Crystal  System  Functional  Remark  Result
acetic acid adsorbed on amorphous Al2O3 with 7.2 OH per nm²  coverage 0.90 per nm², intact  RPA+rSE@PBEsol//r²SCAN+rVV10  not checked against measurements; one small patch, and a learned potential made the glass; the surface is metastable, as it has a lower form  adsorption energy (negative if bound) -1.33 eV
pyridine adsorbed on hydroxylated monoclinic HfO2(-111), with 2.3 terminal OH and 2.3 bridging OH per nm²  coverage 0.76 per nm², intact  RPA+rSE@PBEsol//r²SCAN+rVV10  not checked against measurements  adsorption energy (negative if bound) -1.47 eV
atomic hydrogen on an amorphous Ta2O5 surface with 4.7 OH groups per nm²  at an adsorbate coverage of 0.79 per square nanometre  r²SCAN+rVV10  not checked against measurements; one small patch, and a learned potential made the glass; the surface is metastable, as it has a lower form  adsorption energy (negative if bound) -1.64 eV; adsorption energy (against half a free H2 molecule) 0.69 eV
MgCp2 adsorbed on amorphous SiO2 with 4.1 Si-CH3 per nm²  molecular adsorbate, areal density 0.69 nm⁻²  HSE06-D3//r²SCAN+rVV10  not checked against measurements; one small patch, and a learned potential made the glass  adsorption energy (negative if bound) -0.62 eV